First-principles data

At the MACE-MPA-0 (machine-learned potential) level, V12Co3Pd in Fm-3 shows a formation energy from the elements of -0.17 eV per atom.
According to r2SCAN, Zn substituting for Ge in Hf2Ge in I4/mcm (1 in 8) has a mean density of states in a window of roughly ±0.4 eV centred on E_F of 0.525 states/eV per atom.
At the PET-OMat-S (machine-learned potential) level, Ni5Pd2Fe2 in #12 shows a volume per atom of 12.1 Å^3/atom.
At the HSE06 level, a phosphorus-on-tellurium substitution (PTe) (next to 5 Mn) in AlMn3Te6 in #1 (substitution level 1/18) shows a M_tot per cell of 35.01 μB and a maximum site-projected spin moment of 4.257 μB.